First-principles data

## Sc<sub>3</sub>Ti<sub>5</sub>N<sub>8</sub> [R-3m]
linear response in r2SCAN results
electron-phonon coupling λ: 0.54

## BiScSe2 [R-3m]
r2SCAN, intrinsic part, bands filled at 300 K results
spin Hall conductivity in r2SCAN with the spin along its own flow: 3 ħ/e S/cm
spin Hall conductivity in r2SCAN: 134 ħ/e S/cm

## Sc<sub>2</sub>SnTe [R-3m]
r2SCAN+rVV10 results
formation energy: -1.0 eV per atom

## Co<sub>9</sub>Al<sub>7</sub> [Pm-3m]
r2SCAN meta-GGA results
formation energy: -0.4 eV per atom